V₅Pt (C2/m) / PET-OMat-S (machine-learned potential) / shear modulus (Hill average) 68.10 GPa / Young's modulus (Hill average) 183.4 GPa / Poisson's ratio (Hill average) 0.347 / longitudinal speed of sound in a polycrystal 5.644 km/s / transverse speed of sound in a polycrystal 2.735 km/s / elastic Debye temperature 382.7 K